Computed values

With harmonic transition-state theory on optB88-vdW//rev-vdW-DF2, we obtain for the reaction Ni(dmap)2* → Ni(dmap)* + dmap* on Al/Ni-terminated NiAl(110) precovered with 4.9 C2H5 per nm² (1.64 nm² cell, dmap: 1-dimethylamino-2-propoxide) (remark: the same calculation in rev-vdW-DF2 missed its lab check on clean surfaces' barriers; the layer rearranges into a higher form than its reference, and a lower one may exist; any barrier to entering the layer is left out; the saddle is mainly another motion than the bond's breaking; may be too fast, as any rise to the separated fragments isn't counted; DFT didn't follow the whole path) a common logarithm of the reaction probability per surface collision from the gas phase at 300 °C, layer blocking not included of -3.7.
Calculations on the reaction Mo(CH2CHCH2)Cp(CO)2* → Mo(CH2CCH2)Cp(CO)2* + H* on Mo(321) precovered with 10.8 H per nm² (slab area 1.67 × 10⁻¹⁴ cm² per cell) with harmonic transition-state theory on r2SCAN+rVV10//rev-vdW-DF2 (remark: the same calculation in rev-vdW-DF2 missed its lab check on clean surfaces' barriers; the barrier may be too low, as DFT didn't follow the whole path; may be too fast, as any rise to the separated fragments isn't counted) yield a common logarithm of the reaction probability per surface collision from the gas phase at 300 °C, layer blocking not included of 0.0.
With harmonic transition-state theory on r2SCAN+rVV10//rev-vdW-DF2, we obtain for Ir(CH$_{2}$CHCH$_{2}$)(CO)$_{3}$(ads) → Ir(CH$_{2}$CCH$_{2}$)(CO)$_{3}$(ads) + H(ads) on Ir(111) at a CH$_{2}$CHCH$_{2}$ precoverage of 3.1 nm⁻² (slab area 1.61 × 10⁻¹⁴ cm² per cell) (remark: the same calculation in rev-vdW-DF2 missed its lab check on clean surfaces' barriers; the barrier may be far too high, as the path may not begin at the reactant's lowest pose; may be too fast, as any rise to the separated fragments isn't counted) a common logarithm of the reaction probability per surface collision from the gas phase at 300 °C, layer blocking not included of 0.0.
Calculations on the reaction HCOOH* → HCOO* + H* on Ru(0001) precovered with 1.3 cod per nm² (1.59 nm² cell, cod: 1,5-cyclooctadiene) with harmonic transition-state theory on r2SCAN+rVV10//rev-vdW-DF2 (remark: the same calculation in rev-vdW-DF2 missed its lab check on clean surfaces' barriers; any barrier to entering the layer is left out) yield a common logarithm of the reaction probability per surface collision from the gas phase at 300 °C, layer blocking not included of 0.0.
Calculations on the reaction Ru(acac)2(CO)2* → Ru(acac)2(CO)* + CO* on Al-terminated RuAl(100) precovered with 4.3 C2H5 per nm² (1.61 nm² cell, acac: acetylacetonate) with harmonic transition-state theory on RPBE//rev-vdW-DF2 (remark: may be too fast, as any rise to the separated fragments isn't counted) yield a common logarithm of the reaction probability per surface collision from the gas phase at 300 °C, layer blocking not included of -54.6.
Calculations on the surface step AlH(CH$_{3}$)$_{2}$(ads) → AlH(CH$_{3}$)(ads) + CH$_{3}$(ads) on Al/Ir-terminated IrAl(110) with a preadsorbed F coverage of 9.8 nm⁻² (slab area 1.02 × 10⁻¹⁴ cm² per cell) with harmonic transition-state theory on RPBE//rev-vdW-DF2 (remark: the layer has a lower arrangement that the search missed; the saddle has no imaginary mode on a rigid slab; the surface itself rearranges; the layer rearranges into a higher form than its reference, and a lower one may exist; the search may have missed a lower arrangement of the layer; may include a further rebuilding of the surface) yield a common logarithm of the reaction probability per surface collision from the gas phase at 300 °C, layer blocking not included of 0.0.
Calculations on the reaction RhCl(CO)2* → Rh(CO)2* + Cl* on Rh(211) precovered with 7.5 CO per nm² (1.07 nm² cell) with harmonic transition-state theory on rev-vdW-DF2 (remark: this method missed its lab check on clean surfaces' barriers; any barrier to entering the layer is left out; may be too fast, as any rise to the separated fragments isn't counted) yield a common logarithm of the reaction probability per surface collision from the gas phase at 300 °C, layer blocking not included of 0.0.
Calculations on Co(CH$_{2}$CHCH$_{2}$)(CO)$_{3}$* dissociation to Co(CH$_{2}$CHCH$_{2}$)(CO)$_{2}$* and CO* on the Si-terminated CoSi$_{2}$(111) surface at a precoverage of 8.1 Cl nm⁻² (slab area 1.49 × 10⁻¹⁴ cm² per cell) with harmonic transition-state theory on rev-vdW-DF2 (remark: this method missed its lab check on clean surfaces' barriers; the layer rearranges into a higher form than its reference, and a lower one may exist; the barrier may be far too high, as the top wasn't joined to the reactant; any barrier to entering the layer is left out; no saddle, as the path falls straight to the products; may be too fast, as any rise to the separated fragments isn't counted) yield a common logarithm of the reaction probability per surface collision from the gas phase at 300 °C, layer blocking not included of -7.0.